With HSEsol, we obtain for Th2N2BrCl [P21/m] a calculated largest eigenvalue gap in the neighborhood of the Fermi level of 3.599 eV and a calculated energy of the lowest unoccupied state relative to the highest occupied state of 3.599 eV.

Calculations on Mo2SSe3 [P-1, triclinic] with HSE06@PBE yield a calculated largest eigenvalue gap in the neighborhood of the Fermi level of 1.283 eV and a calculated energy of the lowest unoccupied state relative to the highest occupied state of 1.283 eV.